Calculated properties

Task: estimate the r²SCAN+rVV10 result for HgGa4Sb4Te (Cm).
Answer: magnetization M 0.00 μB/atom

Task: estimate the derived from Berry phases for the Born charges (r²SCAN+U) result for MnNbCl6 (P-31c).
Answer: largest principal Born effective charge of Nb 3.35 e

Q: What does r²SCANh give for CdRh2O4 (Fd-3m)?
A: The volume per atom is 12.0 Å3/atom.

Q: What does Boltzmann equation in r²SCAN+U give for Ti2NiO5 (Cmcm, No. 63)?
A: The off-diagonal share of the phonon thermal conductivity at 300 K in an r2SCAN+U BTE calculation is 7.56 % and the mean phonon Γ/ω at 300 K (r2SCAN+U BTE) is 3.04 %.

Task: estimate the HSE06 result for YVO8Se2 (P21/c, No. 14).
Answer: magnetization M 0.00 μB/atom

Q: What does r2SCAN give for Rb2Au3Sb4 (Fmmm)?
A: The shear modulus is 5 GPa and the elastic modulus (E) is 13 GPa.

Task: estimate the r²SCAN+U result for NiV2O4(SO3)2 (P-1) (gap: own, wavelength: 564, thickness: 200).
Answer: computed absorption onset offset E_onset − E_g 0.10 eV, refractive index n (λ = 564 nm) 2.66 and birefringence at 564 nm 0.230

Q: What does r2SCAN give for Nb2Si (I4/mcm, No. 140)?
A: The volume per atom is 16.3 Å3/atom.

Task: estimate the HSE06 result for Cu2BeSnS4 (I-42m).
Answer: computed smallest valence-to-conduction band separation at the same k-point 1.17 eV and computed band gap including spin-orbit coupling 1.17 eV

Q: What does r2SCAN give for GaPt4Fe3 (Pmmm, No. 47)?
A: The maximum local moment m_max is 3.33 Bohr magnetons, the μ_0M_s is 1.11 T, the magnitude of the spin polarisation P at the Fermi energy is 52 % and the FM stabilisation energy against the most favourable competing order is 20 meV per magnetic atom.

Task: estimate the r2SCAN result for YKO2 (R-3m, No. 166).
Answer: magnetization M 0.00 μB/atom

Task: estimate the r2SCAN result for Ir2DySi2 (I4/mmm, No. 139).
Answer: electrical resistivity at 300 K 18.5 μΩ·cm

Q: What does HSE06 give for GdCsSiS4 (P212121, No. 19)?
A: The computed smallest valence-to-conduction band separation at the same k-point is 3.96 eV.

Q: What does r2SCAN give for Sn3Te2Se (P-3m1)?
A: The density is 6.27 g cm⁻³, the formation energy with respect to competing phases is 23 meV atom⁻¹, the cohesive energy (E_coh) is 3.11 eV per atom and the electronic DOS g(E_F) is 0.00 per eV per atom.

Task: estimate the r²SCAN, with independent particles result for TiCrRh2B2 (P-62m).
Answer: film extinction coefficient at 365 nm 3.26 and film n at 365 nm 2.95

Q: What does DD-RSH-CAM with spin-orbit coupling give for Al6Ge5 (R-3c)?
A: The computed energy band gap is 0.57 eV.